DFT results

Formula, Case, Functional, Remark, net Bader charge on the atoms originating from the gas at the transition state [e], Total Bader charge of the gas-derived atoms in the adsorbed product state [e]
amorphous SiO2 with a surface F coverage of 4.1 nm⁻², "etch step (*O)3SiF + CF4(g) → (*O)2SiF2 + *OCF3 (CF4 breaking the Si-O back bond), at the Si that starts bonded to F at 1.56, O at 1.61, O at 1.62 and O at 1.64 Å, whose 1.64 Å bond breaks, 1.45 nm² cell", r²SCAN+rVV10, "one patch of a glass that a learned potential made; one site of one small amorphous model; the surface is metastable, as it has a lower form; charges from the smooth valence density", -0.05, -0.27